{"formula": "Zr3Pd4As4", "sg": "I-42m", "xc": "PET-MAD-S 1.6 (machine-learned potential)", "ΔH_f [eV per atom]": -0.81}
{"formula": "Sr₃Ca₃HfO₈ (strontium calcium hafnium oxide)", "sg": "C2/m", "case": "under uniaxial strain of +2% in the [001] direction, other dimensions fixed", "xc": "DFT (r2SCAN)", "strain-induced change in total energy [meV per atom]": 3.165, "uniaxial normal stress (compression negative) [GPa]": 3.406}
{"formula": "Ba₃RhC₃N₃", "sg": "P6₃/m", "xc": "BEEF-vdW", "computed band-gap energy [eV]": 0.33}
{"formula": "BeNi₂Si (beryllium nickel silicide)", "sg": "P4/mmm", "xc": "HSE12s", "elastic modulus C13 [GPa]": 173.7, "elastic modulus C33 [GPa]": 274.1, "elastic modulus C44 [GPa]": 120.4, "Hill-averaged Poisson ratio": 0.339}
{"formula": "VReFe4", "sg": "F-43m", "case": "+2% biaxial strain in the (001) plane", "xc": "DFT (r2SCAN)", "remark": "doubtful", "net magnetization [μB per atom]": 1.64}
{"formula": "Fe₅CoGa₂ intermetallic", "sg": "Pbam", "case": "uniaxial [100] strain of -1%", "xc": "DFT-PBEsol", "lattice parameter a [Å]": 5.043, "lattice parameter b [Å]": 10.15, "lattice parameter c [Å]": 3.611, "crystal density [g/cc]": 8.583, "average nearest-neighbor distance [Å]": 2.506, "shortest Fe–neighbor distance in the first coordination shell [Å]": 2.511}
{"formula": "Ba₃Ga₂Ge₂ (barium gallium germanide)", "sg": "Immm", "case": "in the Ba₃Al₂Ge₂ lattice", "xc": "hybrid DFT (HSE06)", "computed band-gap energy [eV]": 0.00}
{"formula": "CrZn₃ intermetallic", "sg": "I4/mmm", "case": "magnetic ordering: ferromagnetic", "xc": "DFT (r2SCAN)", "average DOS within approximately ±0.4 eV of the Fermi level [states/eV per atom]": 0.410, "spin polarisation near the Fermi level [%]": -12.89, "maximum site-projected spin moment [Bohr magnetons]": 3.489}
{"formula": "CoAgAl₆ intermetallic", "sg": "P6̄m2", "xc": "EAM (force field)", "lowest zone-centre optic mode frequency (negative when imaginary) [cm^-1]": -32.71}
{"formula": "YSiTe₃", "sg": "P3̄1m", "xc": "MACE-MPA-0+D3(BJ) (machine-learned potential)", "bulk modulus B_0 [GPa]": 19}
{"formula": "MgGeIn₂Sb₂O₈", "sg": "Cm", "xc": "DFT-PBEsol", "ΔH_f [eV per atom]": -1.52}
{"formula": "CsSbTe₂", "sg": "R3m", "xc": "DFT-PBEsol", "ΔH_f [eV per atom]": -0.51}